Computed values

According to RPA+rSE@PBEsol//r2SCAN+rVV10, H2O on F-terminated Si(111), all top-layer Si dangling bonds capped by F (molecular adsorbate, areal density 0.87 nm⁻²) (remark: not checked against measurements; an idealized termination) has an E_ad (negative values indicate attraction to the surface) of -0.26 eV.